First-principles data

When the initial uptake of MoCl5 with no inhibitor on bare Mo(110) versus hydroxylated wurtzite ZnO(0001), with 5.6 bridging OH per nm² (p_precursor = 10 Pa) is calculated with transition-state theory on rev-vdW-DF2//r2SCAN+rVV10 (no better than guessing on published processes) (remark: this method missed its lab check on sticking probabilities; first steps on ideal surfaces, not a film's selectivity; this approach missed its lab check on selectivity; uptake on Mo(110) may be too high; uptake on ZnO may be too high), the decadic logarithm of the uptake rate ratio r(Mo(110))/r(ZnO) at 250 °C is 0.0, the decadic logarithm of the uptake rate ratio r(Mo(110))/r(ZnO) at 400 °C is 0.0 and the decadic logarithm of the uptake rate ratio r(Mo(110))/r(ZnO) at 550 °C is 0.0.